First-principles data

Ba₄MgIn in P4/mmm was studied in hybrid DFT (HSE06), where its calculated bandgap energy equals 0.00 eV. SiCN₂ in Pmn2₁ (+2% (001) biaxial strain) was studied in hybrid DFT (HSE06), where its calculated bandgap energy equals 2.84 eV. Within DFT (r2SCAN), Cs2SeCl4Br2 in I4/mmm (-3% biaxial strain in the (001) plane) is found to have a strain energy of 4.131 meV per atom and a mean biaxial stress (tension positive) of -0.725 GPa. AuBiW₂O₈ in P1̄ was studied in HSEsol, where its calculated bandgap energy equals 2.97 eV. Within DFT (LDA), Al₂BiSbO₈ in Cmmm is found to have an electron band mass of 0.23 m0. Within optB86b-vdW, Ga₂O in P6₃mc (remark: doubtful: it includes the strain energy of another functional's geometry) is found to have a ΔHf of -0.85 eV per atom. Experiment gives Ga2O (phase not stated) a formation enthalpy of -82 kcal/mol, or -1.19 eV/atom (298 K). KLi₂AsS₄ in I4̄2m was studied in SevenNet-0 (machine-learned potential), where its ΔHf equals -0.85 eV per atom. ZrGeS₃Te in P3m1 was studied in rVV10, where its K0 equals 35 GPa.